DFT results

formula & system & theory & remark & result \\
\hline
Al$_{2}$O$_{3}$/Al$_{0.25}$Ga$_{0.75}$N(0001) interface with a nearby aluminum vacancy & d = 0.8 Å from interface 1 into Al$_{0.25}$Ga$_{0.75}$N, (0001) Ga-face of Al$_{0.25}$Ga$_{0.75}$N abutting Al$_{2}$O$_{3}$, NN: 3 N + 1 O & hybrid DFT (HSE06) & one site in one model; this method missed its lab check & transition level above valence band of amorphous Al2O3 (-2/-3) 2.61 eV; transition level below conduction band of amorphous Al2O3 (-2/-3) 2.83 eV \\
O vacancy with added H near the amorphous Al$_{2}$O$_{3}$/amorphous SiO$_{2}$ interface & distance from interface 1 into the amorphous SiO$_{2}$: 1.7 Å & TASK & one site in one model; the same calculation in HSE06 missed its lab check & transition level above valence band of amorphous Al2O3 (+1/-1) 4.58 eV \\
N replacing O near the interface of an amorphous Al$_{2}$O$_{3}$ layer on amorphous InGaZn$_{4}$O$_{7}$ & d = 2.2 Å from interface 1 into a-InGaZn$_{4}$O$_{7}$, local coordination 4 × Zn & hybrid DFT (HSE06) & one site in one model; a metastable level; the glass itself may hold the carrier; includes a wider rearrangement of the stack; not converged with the cell's size; this method missed its lab check & transition level above valence band of amorphous Al2O3 (+2/+1) 1.84 eV; transition level below conduction band of amorphous Al2O3 (+2/+1) 3.59 eV \\
Ga_As near the Al$_{2}$O$_{3}$/In$_{0.5}$Ga$_{0.5}$As(001) heterointerface on the cation-terminated face & Al$_{2}$O$_{3}$ on the lower cation-terminated (001) side of In$_{0.5}$Ga$_{0.5}$As, interface 2, site 4.7 Å into the In$_{0.5}$Ga$_{0.5}$As with a coordination shell of 2 Ga and 2 In & hybrid DFT (HSE06) & one site in one model; one charge is only metastable; not converged with the cell's size; this method missed its lab check & transition level above valence band of amorphous Al2O3 (+1/0) 1.88 eV; transition level below conduction band of amorphous Al2O3 (+1/0) 3.55 eV \\